Simulation summary

According to r2SCAN+rVV10, PdC10N2H8I2Cl2 (P-1) has a mean Bader atomic volume of nitrogen of 11.8 Å^3, a mean Bader atomic volume of hydrogen of 5.6 Å^3, a mean Bader atomic volume of palladium of 17.9 Å^3, a mean Bader atomic volume of carbon of 10.5 Å^3, a mean Bader atomic volume of iodine of 41.0 Å^3 and a mean Bader atomic volume of chlorine of 30.4 Å^3.

According to r2SCAN+U, Co1 Ga1 O6 Te1 (P4₂nm, No. 102) has a mean Bader atomic volume of cobalt of 7.3 Å^3, a mean Bader atomic volume of gallium of 6.7 Å^3, a mean Bader atomic volume of tellurium of 8.5 Å^3 and a mean Bader atomic volume of oxygen of 11.2 Å^3.